Computed values

Q: What does PBEsol on r²SCAN geometries give for the recoil ejection of O from the surface of clean amorphous HfO₂ surface (outward normal impulse on the oxygen atom, bound to the surface via 4 hafnium neighbors and recessed 2.20 Å from the highest atom, 1.19 nm² simulation cell at 0 K) (remark: not checked against measurements; a learned potential made the glass)?
A: The frozen-atom removal energy (to take neutral O far away with every atom frozen) is 9.69 eV.

Task: estimate the r²SCAN+rVV10 result for the band of the bend of CH bonded to two C and Ru (the 2nd highest in wavenumber of 6 such; one mode per cell) at the reacting site after the step RuCp2 → Ru(C5H5)* + C5H5* on bare Mo(110) surface (1.1 nm² surface cell) (remark: such values missed their lab check in r2SCAN+rVV10; the product may have lower forms).
Answer: harmonic wavenumber 1278 cm-1 and harmonic wavenumber with D in place of H 1001 cm-1

Q: What does CCSD(T)//ωB97X-D3(BJ) give for the capture of a free electron by vapor-phase As(CF₃)₂ with dissociation to As(CF₃)⁻ + CF₃ (remark: not checked against measurements)?
A: The thermochemical threshold energy at 0 K is 0.68 eV.

Task: estimate the DD-r²SCAN result for a N interstitial in hafnium zirconate in Pc (spin-polarized, total moment 1 μB at charge state +2 and 0 μB at charge state +1, not the lowest-energy structure but a metastable one at charge state +1) (remark: such values missed their lab check).
Answer: relaxation energy (charge +2, from the geometry of charge +1) 1.54 eV, Huang Rhys factor (charge +2, from the geometry of charge +1) 39, effective phonon energy (charge +2, along the +2/+1 configuration coordinate) 35 meV, relaxation energy (charge +1, from the geometry of charge +2) 1.85 eV, Huang Rhys factor (charge +1, from the geometry of charge +2) 36 and effective phonon energy (charge +1, along the +2/+1 configuration coordinate) 48 meV

Q: What does HSE06 on r²SCAN geometries give for Se-doped InSb (F-43m, 4.5×10²⁰ cm⁻³, 3.12% of Sb sites substituted) (ordered neutral dopants, r2SCAN+rVV10 lattice parameters of the pristine host, spin-orbit coupling neglected) (remark: not checked against measurements)?
A: The Fermi level above the conduction band edge (undoped host with as many electrons in rigid bands) is 0.979 eV and the density of states at the Fermi level (undoped host with as many electrons in rigid bands) is 2.5e+21 per eV per cm³.

Task: estimate the r²SCAN+rVV10//rev-vdW-DF2 result for solid Ni(thd)2(tmeda) (molecular crystal, space group P21/c, 4 formula units per primitive cell) (remark: the same calculation in rev-vdW-DF2 missed its lab check on differences between like compounds).
Answer: static sublimation energy (no vibrations) 145.6 kJ/mol and sublimation enthalpy at 298 K (estimated as the static energy minus 2RT) 140.7 kJ/mol

Q: What does HISS give for a Cd substitutional on Ga next to the Ga vacancy in hexagonal gallium mononitride (spin magnetic moments of 3 and 2 μB in charge states -1 and -2, respectively) (remark: the spin is unsure; the pair isn't bound at some charges; such barriers missed their lab check, and real ones can be far lower)?
A: The Marcus capture barrier (electron capture at charge -1) is 0.51 eV and the Marcus capture barrier (hole capture at charge -2) is 0.73 eV.

Task: estimate the r2SCAN result for a Zn atom (bonded to 4 O; 2.04 Å from the defect) at an O vacancy with one H 4.1 Å away (charge +1; as H on metal; the missing O was bonded to 2 Ga and 1 Zn; the metals nearest to the vacant site are Zn at 2.0 Å, Ga at 2.5 Å, Ga at 3.3 Å, In at 3.6 Å and In at 3.7 Å) in amorphous InGaZnO4 of low density (4.75 g/cm³) (remark: such values missed their lab check; a learned potential made the glass; includes a lasting rearrangement of the glass).
Answer: quadrupole coupling C_Q of ⁶⁷Zn -32.0 MHz and field-gradient asymmetry η 0.79

Task: estimate the HSE06 on r²SCAN geometries result for an O atom (bonded to 2 Ga and 1 Zn at 1.91 to 2.01 Å) in amorphous 1:3:2 indium-gallium-zinc oxide (pristine, quenched model 8) (remark: such values missed their lab check; a learned potential made the glass).
Answer: quadrupole coupling C_Q of ¹⁷O 3.70 MHz

Task: estimate the LAK on r²SCAN geometries result for a Ga atom (bonded to 4 O; 3.64 Å from the defect) at interstitial H (charge +1; as a hydroxyl; nearest metals Ga at 2.3 Å, In at 2.6 Å, In at 2.8 Å, Ga at 3.1 Å and In at 3.2 Å) in amorphous In-Ga-Zn oxide (In:Ga:Zn = 2:1:1) (remark: such values missed their lab check; a learned potential made the glass; includes a lasting rearrangement of the glass).
Answer: quadrupole coupling C_Q of ⁷¹Ga 15.6 MHz

Q: What does DD-RSH-CAM give for K on Ga's site in GaAl7N8 in Cm (an ordered alloy)?
A: The distance from the K atom to its nearest neighbour, N (charge +2) is 2.32 Å, the displacement of the K atom from the lattice site (charge +2) is 0.02 Å, the distance from the K atom to its nearest neighbour, N (charge +1) is 2.31 Å, the displacement of the K atom from the lattice site (charge +1) is 0.10 Å, the distance from the K atom to its nearest neighbour, N (charge 0) is 2.29 Å and the displacement of the K atom from the lattice site (charge 0) is 0.17 Å.

Q: What does HISS give for an O interstitial near the Al₂O₃/GaN(0001) interface (2.9 Å into amorphous Al₂O₃ from interface 2 (N face, (000-1), of GaN against Al₂O₃), bonded to 2 Al + 1 O at charge 0 and to 4 Al at charge -2) (remark: one site in one model; its depth differs with its charge; the same calculation in HSE06 missed its lab check)?
A: The transition level above valence band of GaN (0/-2) is 1.38 eV.

Task: estimate the rev-vdW-DF2 result for the band of the antisymmetric C-H stretch of CH3 bonded to C (12 modes per cell) at the reacting site after the step Si-H* + Mo(NtBu)2(NMe2)2 → Si-Mo(NtBu)2(NMe2)* + HNMe2 on Si(100)-(2×1):H with one H bonded to each Si of every dimer (1.2 nm² surface cell) (remark: the product may have lower forms).
Answer: mean length of the stretching bonds 1.101 Å

Task: estimate the r²SCAN-D4/SMD//B3LYP-D4 result for the aqueous cleavage of the Si-O bond of Si(OH)3-OH by H3PO4 (6 further explicit waters, etchant at 1 mol/L, associative path) (remark: this method missed its lab check).
Answer: Gibbs energy barrier at 25 °C (largest rise from the reactants or any minimum reached first) 58.9 kJ/mol and log10 of the Eyring rate per bond in s⁻¹ (25 °C, 1 mol/L of etchant) 2.5

Task: estimate the r2SCAN result for Ir_i in amorphous AlN (q = +3, E_F = E_g/2 above the VBM, average of the lowest-energy sites of all cells) (remark: not checked against measurements; a learned potential made the glass; charge or spin leaves the guest in some cells).
Answer: solution energy (against bulk Ir) 5.67 eV and solution energy (against a free Ir atom) -1.43 eV

Q: What does HSE06-D3(BJ)//r²SCAN+rVV10 give for the reaction AlCl3(TMEDA)* + 3 H* (on O) → Al vacancy holding 3 H + AlCl3(TMEDA)(g) (TMEDA = tetramethylethylenediamine) at a top Al atom (originally bonded to 3 O) on pristine α-Al₂O₃(0001) (1.37 nm² supercell) (remark: not checked against measurements; a state may be metastable)?
A: The desorption energy of the etch product is 3.83 eV.